Computed values

At the DFT-r2SCAN level, the 193Ir Mössbauer spectrum of As6FeIr (space group C2/m) shows an Ir Mössbauer isomer shift with respect to iridium metal of -0.03 mm/s. At the DFT-r2SCAN level, Ba3In2Sn2 (space group C2/m) shows an unscreened Drude plasma frequency ħω_p of 2.14 eV, a minimum unscreened ħω_p over polarizations of 1.36 eV, a lowest volume plasmon energy Ep of 9.71 eV, an opaque-surface solar absorptance α_sol of 57 %, a daylight transmission at 10 nm thickness of 30 % and a spectral width of the hyperbolic regime of 0.00 eV. At the DFT-r2SCAN level, K2O13Zr6 (space group C2/m) shows an E_hull of 35 meV/atom, an atomisation energy per atom of 6.90 eV/atom and a ρ_calc of 4.22 g/cc. According to DFT-r2SCAN, Au5Li3 (space group Cmmm) has a colour parameter L* of 87, a CIE a* of 3, a CIELAB b* (+ yellow, − blue) of 10 and a C*ab of 11. At the DFT-HSE06 level, Hf3O12Sr4Zr (space group P-1) shows a calculated VBM–CBM gap of 5.66 eV. At the DFT-r2SCAN level, HfNi7P2 (space group I4/mmm) shows a density of states at the Fermi level of 0.40 per eV per atom. According to r2SCAN + SOC, LiTlSrCl4 (space group P21/m) has a SOC-induced valence-band spin splitting of 0.00 meV, a valence-band spin-splitting coefficient α of 0.00 eV Å, a conduction band spin-splitting energy of 0.00 meV and a spin-splitting strength α in the conduction band of 0.00 eV Å. According to r2SCAN+rVV10, Y6Ge2As3Te (space group C2/m) has an E_f of -1.50 eV/atom.